Computed values

We ran DFT (LDA) on BiCu2LiS4 in I-42m and found that its N(E) within ~0.4 eV of E_F is 0.533 states/eV per atom. We ran hybrid DFT (HSE06) on AgC2K in P4/mmm (-2.25% biaxial strain in the (110) plane, other dimensions held) and found that its calculated VBM–CBM gap is 3.28 eV. We ran DD-r2SCANH on B4P2AsSb in Pmm2 and found that its calculated min. direct gap is 1.447 eV. When Al7Pt in C2/m is calculated with PET-OMat-S (machine-learned potential), the incompressibility is 88 GPa. We ran DFT (r2SCAN) on Mn2ScSi2 in I4/mmm (remark: doubtful) and found that its atomic volume is 14.7 Å³/atom. When BaCa3Zn4Ge4 in C2/m (-2.4% uniaxial strain along [001]) is calculated with DFT (r2SCAN), the N(E) within ~0.4 eV of E_F is 0.202 states/eV per atom, the E(ε) − E(0) is 5.636 meV/atom and the axial stress under uniaxial loading (tensile positive) is -3.258 GPa. When CaLuMgO6W in Cm is calculated with hybrid DFT (HSE06), the calculated VBM–CBM gap is 0.00 eV. We ran PET-MAD-S 1.6 (machine-learned potential) on MgTiZnGa in Pmmm and found that its atomic volume is 16.1 Å³/atom. When GeO2Sr in Pmmn is calculated with DFT (r2SCAN) (remark: doubtful), the conduction-band effective mass is 1.10 m₀. When MgPd6Sr in P4/mmm is calculated with DFT (r2SCAN), the mass per unit volume is 9.216 g/cc, the average nearest-neighbor distance ⟨d_NN⟩ is 2.783 Å, the lattice parameter a is 4.095 Å, the c lattice constant is 8.062 Å and the mean distance between the strontium site and the 12 closest atoms is 2.970 Å. We ran DFT (PBEsol) on BrCl3CsOV in P1 (+1% biaxial strain in the (100) plane) and found that its lowest q = 0 optical phonon frequency ν_opt (minus sign if imaginary) is 37.82 cm^-1. We ran DFT (PBEsol) on LaZnSi in P4/nmm and found that its calculated VBM–CBM gap is 0.00 eV. When AuZn in P2_13 is calculated with DFT (r2SCAN) (remark: doubtful: the k-mesh, or the interpolation on it, may be too coarse), the N(E) within ~0.2 eV of E_F is 0.231 states/eV per atom. We ran vdW-DF-C09 on Au2S3Si in Cc (on the lattice of Au2GeS3) and found that its calculated VBM–CBM gap is 0.95 eV. We ran PBEsol+SOC on Ce2N2Te in P-3m1 and found that its calculated VBM–CBM gap is 0.16 eV. We ran hybrid DFT (HSE06) on Gd2CoIr5Pt4 in Immm (remark: doubtful: the cell isn't fully relaxed) and found that its atomic volume is 17.4 Å³/atom. When Au2HgS2Se2Si in C2 is calculated with DFT (r2SCAN), the mean distance between the gold site and the 4 closest atoms is 2.724 Å. We ran hybrid DFT (HSE06) on As2CaSi in I-42d and found that its calculated VBM–CBM gap is 1.59 eV. We ran hybrid DFT (HSE06) on Nb2PdPt in P4/mmm and found that its C33 is 400.7 GPa, its C44 is 139.4 GPa and its ν (Hill average) is 0.311. When BaScSe2 in R-3m is calculated with HISS, the calculated VBM–CBM gap is 0.00 eV. We ran WC on BeCd3Te2Se2 in Cmm2 (remark: doubtful) and found that its directional harmonic mean hole mass ⟨1/m_h*⟩⁻¹ is 0.560 m₀. When SiTiV in P4/nmm (+2% uniaxial strain along [100], other dimensions held) is calculated with N12, the N(E) within ~0.2 eV of E_F is 0.568 states/eV per atom, the E(ε) − E(0) is 3.351 meV/atom and the axial stress under uniaxial loading (tensile positive) is 3.989 GPa. We ran PET-OMAD-S (machine-learned potential) on CuLi5 in P4/mmm and found that its formation energy per atom is 0.02 eV/atom. When AgAu2In6Ni3 in R-3 (+1.5% biaxial strain in the (0001) plane) is calculated with DFT (r2SCAN), the atomic volume is 20.1 Å³/atom.